According to r2SCAN+rVV10, CuZr2Si2PSe (P4/nmm) has a bulk modulus of 117 GPa.
According to DD-RSH-CAM with spin-orbit coupling, Zn2GeSiAs4 (I-4) has a computed Eg of 1.41 eV.
At the r2SCAN+rVV10 level, the (10-10) surface of hexagonal antiperovskite Ba3SbN (P63/mmc) shows an ionization energy of 3.26 eV.
At the r2SCAN level, Sr2Nb2O7 (Fd-3m) shows an enthalpy of formation of -3.13 eV per atom.
At the r2SCAN level, Bi2CaO6 (P42/mnm) shows an enthalpy of formation of -1.45 eV per atom.
At the r2SCAN+rVV10 level, HgGeSe (P21/m) shows a G-modulus of 11 GPa and a modulus of elasticity in tension of 30 GPa.
At the r2SCAN+U level, Al4Cu3O8(10-2) surface (P21/c) shows a surface formation energy of 1.33 J m-2.
According to r2SCAN, ZrHfO4 (P-4m2) has a density of 8.28 g/cm³, an energy relative to competing phases of 39 meV/atom and a cohesive energy Ec of 7.65 eV per atom.